Task: estimate the PBE result for the (11-20) surface of Sc3InN4 [R-3m] (8.0 Å film).
Answer: electron affinity 2.89 eV